First-principles data

Task: estimate the PBEsol result for SrCaSc4O8 in Amm2.
Answer: mean electron mass 0.78 m_e

Task: estimate the HSE06 result for Cs2KYBr6 in Fm-3m (+2.4% biaxial strain in the (001) plane).
Answer: volume 43.5 Å³/atom

Task: estimate the HSE06 result for Cu2InMnSe4 in I-42m.
Answer: net moment 0.50 μB/atom

Task: estimate the EV93 result for AgCdPS4 in I-4.
Answer: hole mass (harmonic mean over directions) 0.860 m_e

Task: estimate the M06-SX result for Pb3CdSSe3 in Imm2 (+1% uniaxial strain along [100]).
Answer: calculated band gap 1.52 eV

Q: What does TASK give for COSe in R3m (+4.5% biaxial strain in the (10-10) plane, other dimensions held) (remark: doubtful)?
A: The mean electron mass is 3.87 m_e.

Task: estimate the PBEsol+DMFT result for Mn8N in Fm-3m.
Answer: largest lasting moment of a d shell in the paramagnet 1.253 μB, largest instantaneous moment of a d shell 2.466 μB and mass enhancement of the quasiparticles 2.009

Task: estimate the DD-r²SCANH result for CrFCl2 in Immm.
Answer: largest spin moment on one atom 2.949 μB